Computed values

[Ru(C2H4NO2)(H2O)4]²⁺ in aqueous solution, octahedral, doublet, ligand bound by 1 amine N and 1 carboxyl O; ligand, in any protonation state: glycinate
functional: ωB97M-V/SMD//B3LYP-D4 with no outer waters
Wiberg bond order of the Ru–O(carboxyl) bond: 0.56
WBI of the Ru–N bond to the ligand's amino group: 0.48
minimum ruthenium–water Wiberg bond index: 0.27
max Wiberg BO for Ru–aqua bonds: 0.39